First-principles data

V_As near the interface of coherently strained In0.5Ga0.5P on GaAs(001) (4.9 Å from the interface 1 plane, in GaAs, coordinated to 4 Ga) was studied in DFT-HSE06 (remark: one site in one model; this method missed its lab check), where its effective electron correlation energy, U_eff, of the defect in charge state +2 equals -0.33 eV, its effective electron correlation energy, U_eff, of the defect in charge state +1 equals 1.00 eV and its effective electron correlation energy, U_eff, of the defect in charge state 0 equals -0.10 eV.
O interstitial in amorphous In-Ga-Zn-O (In:Ga:Zn = 2:1:1) (where the defect of charge 0 is a peroxide species, first O coordinated to Ga at 2.05 Å and In at 2.49 and 2.60 Å, second to In at 2.15 and 2.21 Å) was studied in DD-PBE0 (remark: a learned potential made the glass; not checked against measurements, and a related check on crystals missed; a single hole may be bound too weakly; one site in one model; includes a lasting rearrangement of the glass; a lower form of another sort isn't counted), where its effective correlation energy U equals -1.52 eV.